Computed values

- scandium vanadium nitride (Sc2VN3) [I4/mmm]: DFT-r2SCAN magnetization M 0.00 μ_B/atom
- Bi2O3 [Pbcn]: DFT-r2SCAN magnetization M 0.00 μ_B/atom
- Pd-Pt-Tl-In compound PdPtTlIn [Cmcm]: DFT-PBEsol magnetization M 0.00 μ_B/atom
- Li2Si2O5 [Pbcm]: DFT-r2SCAN magnetization M 0.00 μ_B/atom
- barium lanthanum copper sulfide (BaLaCuS3) [Pnma]: DFT-r2SCAN magnetization M 0.00 μ_B/atom
- lithium magnesium hafnium oxide (Li2Mg2HfO5) [C2/m]: DFT-r2SCAN magnetization M 0.00 μ_B/atom
- TaCa2SbO7 [Imma]: DFT-r2SCAN magnetization M 0.00 μ_B/atom
- Fe-Ni-Zn compound FeNi2Zn [Pmma]: DFT-r2SCAN magnetization M 1.03 μ_B/atom
- Ta16CsC8P4Se8 [P3m1]: DFT-r2SCAN magnetization M 0.00 μ_B/atom
- iron cobalt aluminum silicide (FeCoAlSi) [F-43m]: DFT-r2SCAN magnetization M 0.00 μ_B/atom
- Ti3Ge2N2 [P6_3/mmc]: DFT-r2SCAN magnetization M 0.00 μ_B/atom
- Co-Ni-Zn compound CoNi2Zn [Fm-3m]: DFT-r2SCAN (remark: the magnetic order is undecided) magnetization M 0.65 μ_B/atom
- strontium yttrium selenide (SrY2Se4) [Pnma]: r2SCAN+rVV10 magnetization M 0.00 μ_B/atom
- lanthanum niobium oxide (LaNb3O9) [C2/m]: DFT-PBEsol magnetization M 0.00 μ_B/atom
- Y-Sc-Ru compound YScRu2 [Fm-3m]: DFT-r2SCAN magnetization M 0.00 μ_B/atom
- copper magnesium manganese oxide (CuMg8Mn7O24) [P-1]: r2SCAN+U (remark: the magnetic order is undecided) magnetization M 0.50 μ_B/atom
- zincochromite (Cr2ZnO4): r2SCAN+U magnetization M 0.00 μ_B/atom
- LiAg3Ta4O12 [Pm]: DFT-r2SCAN magnetization M 0.00 μ_B/atom
- Zr2Be17 [R-3m]: DFT-r2SCAN magnetization M 0.00 μ_B/atom
- magnesium boride (MgB) [R-3m]: DFT-r2SCAN magnetization M 0.00 μ_B/atom
- SnGe3Se8O24 [P-1]: r2SCAN+rVV10 magnetization M 0.00 μ_B/atom
- CsGdF4 [P21/m]: DFT-r2SCAN (remark: the magnetic order is undecided) magnetization M 0.00 μ_B/atom
- Lu2MgSiC [Cmcm]: DFT-r2SCAN magnetization M 0.00 μ_B/atom
- scandium hafnium indium nitride (ScHf2InN) [P4/mmm]: DFT-r2SCAN magnetization M 0.00 μ_B/atom